DFT results

At the DFT-r2SCAN level, BaSrPdSi3 [Fmmm] shows a Ba-5d N(E_F) per eV per Ba atom of 0.44, a Sr-4d N(E_F) per eV per Sr atom of 0.50, a Pd-4d N(E_F) per eV per Pd atom of 0.31 and a Si-3p N(E_F) per eV per Si atom of 0.52.
At the DFT-r2SCAN level, NiCu4Ga [C2/m] shows a Ni-3d N(E_F) per eV per Ni atom of 0.75, a Cu-3d N(E_F) per eV per Cu atom of 0.12, a Ga-4s N(E_F) per eV per Ga atom of 0.10 and a Ga-4p N(E_F) per eV per Ga atom of 0.42.
At the r2SCAN+U level, ordered Ba0.75Sr1.25CuCoO6 [Cm] shows a Ba-5d N(E_F) per eV per Ba atom of 0.024, a Sr-4d N(E_F) per eV per Sr atom of 0.026, a Cu-3d N(E_F) per eV per Cu atom of 0.32, a Co-3d N(E_F) per eV per Co atom of 0.18 and an O-2p N(E_F) per eV per O atom of 0.56.
At the DFT-r2SCAN level, Y5Fe2Zn [I4/mcm] shows an Y-4d N(E_F) per eV per Y atom of 0.78, a Fe-3d N(E_F) per eV per Fe atom of 0.50 and a Zn-3d N(E_F) per eV per Zn atom of 0.008.